DFT results

1. TaWMo2 intermetallic (Immm), (010) slab, 6.7 Å thick film: r2SCAN meta-GGA mean distance to the nearest neighbour 2.711 Å, distance between the film's outermost nuclei 4.518 Å, shortest distance between two atoms 2.683 Å
2. MgZnS2 (Pnma), (100) surface, 9.4 Å film: HSE06 hybrid DFT mean distance to the nearest neighbour 2.318 Å, distance between the film's outermost nuclei 7.170 Å, shortest distance between two atoms 2.202 Å
3. NiAu6Cu5 (Immm), (001) surface, 6.0 Å film: r2SCAN meta-GGA mean distance to the nearest neighbour 2.641 Å, distance between the film's outermost nuclei 4.035 Å, shortest distance between two atoms 2.602 Å
4. Mg5Au6Ga intermetallic (Immm), (001) slab, 6.9 Å thick film: r2SCAN meta-GGA mean distance to the nearest neighbour 2.771 Å, distance between the film's outermost nuclei 4.742 Å, shortest distance between two atoms 2.722 Å
5. NbAsO5 (100) surface (P4/n), 16.5 Å thick film: HSE06 hybrid DFT mean distance to the nearest neighbour 1.693 Å, distance between the film's outermost nuclei 16.22 Å, shortest distance between two atoms 1.599 Å
6. rhodium niobium oxide RhNbO4 (P2/c), (010) slab, 5.7 Å thick film: HSE06 hybrid DFT mean distance to the nearest neighbour 1.872 Å, distance between the film's outermost nuclei 4.564 Å, shortest distance between two atoms 1.831 Å
7. strontium calcium germanide SrCaGe (F-43m), (110) slab, 5.2 Å thick film: r2SCAN meta-GGA mean distance to the nearest neighbour 3.016 Å, distance between the film's outermost nuclei 3.057 Å, shortest distance between two atoms 2.941 Å
8. calcium aluminum silicide Ca3Al2Si2 (Immm), (010) slab, 8.9 Å thick film: r2SCAN meta-GGA mean distance to the nearest neighbour 2.710 Å, distance between the film's outermost nuclei 6.900 Å, shortest distance between two atoms 2.437 Å